DFT results

Calculations on Ba3Tm4O9 (R32) with DFT (r2SCAN) yield a n<sub>o</sub> of 1.967 and a refractive index for light polarized along the c axis of 2.002.